According to TPSS, substitutional Cu on the Mg site in BaMg2P2 in P-3m1 (1 of 12 replaced) has a calculated widest gap near the Fermi level of 0.965 eV and a calculated gap between filled and empty levels of 0.000 eV. According to WC, Ag10P2S8ICl3 in Cm (remark: doubtful) has a hole mass (harmonic mean over directions) of 2.202 m_e. According to PET-MAD-S 1.6+D3(BJ) (machine-learned potential), a neutral vacant Hf site in HfPtSi in Pnma (24-atom cell, chemical potentials of the pure elements) has a formation energy of 3.79 eV. At the PBE level, substitutional Zn on the Al site in Nb4AlC3 in P6_3/mmc (25% Zn-doped) shows a lattice constant a of 3.143 Å, a lattice constant c of 24.21 Å, a mean distance from the doped site to its 12 nearest neighbours of 3.006 Å and a change in volume per atom of -0.163 %. At the vdW-DF-C09 level, a (001) film of MgSiO3 (thickness t ≈ 7 Å) shows an ionization energy of 6.75 eV. At the PBEsol level, a pyrite PdSe2(001) slab (6.2 Å thick film) shows a surface energy of 0.32 J/m². According to MACE-MPA-0+D3(BJ) (machine-learned potential), a TiSiC2(11-20) slab in P3m1 (9.7 Å thick film) has a surface energy of 2.37 J/m². At the LDA level, RbSrCl3 in P4/mbm (remark: doubtful: it includes the strain energy of another functional's geometry) shows a formation energy of -2.44 eV per atom. At the PBEsol level, B substituting for C (site 2 of 4) in ZrTa2C3 in P-3m1 (1 in 18) shows a density of states within about 0.4 eV of the Fermi level of 0.274 states/eV per atom. At the PBEsol level, ordered W0.25Mo0.75 in Cmmm shows a density of states within about 0.4 eV of the Fermi level of 0.611 states/eV per atom. According to PBEsol, the (0001) surface of α-quartz SiO2 in P3221 (5.4 Å film) has a mean distance to the nearest neighbour of 1.575 Å, a distance between the film's outermost nuclei of 4.472 Å and a shortest distance between two atoms of 1.520 Å. At the r2SCAN+rVV10 level, substitutional B on the Si site (site 1 of 3) in ordered Ge0.25Si0.75 in P-6m2 (1 of 24 replaced) shows a calculated widest gap near the Fermi level of 0.451 eV and a calculated gap between filled and empty levels of 0.000 eV. At the r2SCAN+rVV10 level, a sheet of C shows a work function of 4.28 eV. At the LDA level, a GaBP2(11-20) slab in R3m (3.5 Å thick film) shows a calculated band gap of 1.48 eV. According to r2SCAN, a Li3PS4(100) slab in I-42m (13.9 Å thick film) has a calculated smallest direct gap of 2.561 eV. According to PBEsol, a sheet of MoWS4 has an electron affinity of 4.01 eV. At the r2SCAN+rVV10 level, an AgCoGaO3(100) slab in Pmn2_1 (6.0 Å thick film) (remark: doubtful) shows a work function of 4.27 eV. According to LDA, a neutral Sc-on-In antisite in ScInN2 in C2/m (32-atom cell, from the pure elements) (remark: doubtful: it includes the strain energy of another functional's geometry) has a formation energy of -4.77 eV. At the LDA level, a LaO(110) slab in Fm-3m (10.8 Å thick film) (remark: doubtful: it includes the strain energy of another functional's geometry) shows a surface energy of 1.62 J/m². At the MACE-MPA-0+D3(BJ) (machine-learned potential) level, substitutional Ge on the Al site in ordered Ga1.5Al0.5O3 in R3 (1 of 4 replaced) shows a substitution energy of 3.90 eV. According to r2SCAN, the (010) surface of Sc2TiSiO7 in Cm (13.0 Å film) has a surface energy of 1.39 J/m². According to PBE, Sn2PbSi5 in Pm has a density of 4.583 g/cm³, a mean distance to the nearest neighbour of 2.510 Å, a lattice constant a of 7.306 Å, a lattice constant b of 4.206 Å, a lattice constant c of 7.327 Å and a β of the conventional cell of 109.7 °. According to BLYP, Sc4AlInN6 in C2/m has a formation energy of -1.58 eV per atom. According to PET-OMat-S+D3(BJ) (machine-learned potential), a sheet of MoSeTe in Cm (1L) has a cleavage energy of 0.61 J/m².